Calculated properties

At the r2SCAN + T-matrix and Boltzmann transport level, a vacancy on the As sublattice of cubic boron arsenide [F-43m] (defects of charge +1 at 1 × 10²⁰ cm⁻³, no scattering by free electrons or holes) (remark: this method missed its lab check on dopants that give free carriers; a lower structure may have been missed; this charge state may not be the stable one) shows a lattice thermal conductivity at 300 K (free paths limited by boundaries to 20 nm) of 15.4 W/(m K), a lattice thermal conductivity at 300 K (free paths limited by boundaries to 100 nm) of 31.9 W/(m K) and a lattice thermal conductivity at 300 K (free paths limited by boundaries to 1000 nm) of 51.5 W/(m K).
At the RPBE-D3//r2SCAN+rVV10 level, imidazole adsorbed on amorphous SiO2 with 4.1 OH per nm² (0.69 intact molecules per nm²) (remark: the same calculation in r2SCAN+rVV10 missed its lab check; one small patch, and a learned potential made the glass; the surface is metastable, as it has a lower form) shows an adsorption energy (negative if bound) of -1.29 eV.
According to B2GP-PLYP-D3(BJ)//ωB97X-D3(BJ), the gas-phase ion-pair formation e⁻ + SiCl(NMe2)3 → Si(NMe2)3⁺ + Cl⁻ + e⁻ (remark: not checked against measurements) has a thermochemical threshold energy at 0 K of 6.35 eV.
At the r2SCAN+rVV10 level, Ti substituting for Hf at the 180° domain wall on (010) in ferroelectric orthorhombic (Pca2_1) HfO2 (tetragonal mode in antiphase across the wall, in-register polar layers (Pbca-like), 0 charge state, defect position (0, 0, 0) in nonpolar parent cell units, one defect every 53 Å² of wall) (remark: not checked against measurements) shows a binding energy to the wall (positive if they attract) of -0.002 eV and a size of its energy difference between the two domains of 0.000 eV.
At the HSE06-D3(BJ)//r2SCAN+rVV10 with a ωB97M-V cluster correction level, the reaction SiH2Cl2(g) → SiH2Cl* + Cl* (dissociative adsorption) at two bonded surface atoms (bare Si and bare Si) on otherwise H-covered Si(110) (1.25 nm² cell) (remark: not checked against measurements) shows an adsorption energy before reaction (negative if bound) of -0.50 eV and a reaction energy (from the separated reactants to the product) of -2.36 eV.
According to r2SCAN+rVV10, CH2/RuAl(110), clean surface (1.00 intact molecules per nm²) has a shortest bond from adsorbate C to surface Al of 2.19 Å, a shortest bond from adsorbate C to surface Ru of 2.09 Å and a largest change in C-H bond length on adsorption of 0.032 Å.
According to r2SCAN+rVV10, the reaction [C2H5O]* + HfI4 → I* + [C2H5O]HfI3 at a full inhibitor layer of ethanol (bound by EtOH → C2H5O* + ½ H2; 6.7 per nm²), less one molecule per cell, on bare W(110) (1.48 nm² cell) (remark: not checked against measurements; the reference layer relaxed to a lower form) has a reaction energy (from the separated reactants to the adsorbed products) of -1.81 eV.
According to CCSD(T)//ωB97X-D3(BJ), the gas-phase reaction Si(CH3)3(OCH3) + SiH(OSiH3)3 → SiH(CH3)3 + Si(OCH3)(OSiH3)3 (second reactant: a molecular model of a hydride; surface modeled: silica) (remark: not checked against measurements) has a reaction enthalpy at 298 K of -15.9 kJ/mol.